Crystal	Case	Method	Remark	Log10 of the uptake rate on Cu(111) over that on SiO2 (150 °C)	Log10 of the uptake rate on Cu(111) over that on SiO2 (250 °C)
Cu(111) (clean) vs. a-SiO2 (4.1 OH nm⁻²)	initial uptake of bis(cyclopentadienyl)cobalt after the inhibitor (dimethylamino)trimethylsilane (100 Pa; a layer with a one-molecule gap in each cell wherever it stays), precursor at 10 Pa	transition-state theory on r²SCAN+rVV10 (no better than guessing on published processes)	this method missed its lab check on sticking probabilities; first steps on ideal surfaces, not a film's selectivity; one patch of a glass that a learned potential made; the slab has a lower form; this approach missed its lab check on selectivity; uptake on Cu(111) may be too high; uptake on SiO2 may be too high	11.8	9.5